Computed values

Task: estimate the an optimally tuned hybrid with spin-orbit coupling result for vacancy-ordered double perovskite TiRb<sub>2</sub>Br<sub>6</sub>.
Answer: calculated band gap E<sub>g</sub> 3.88 eV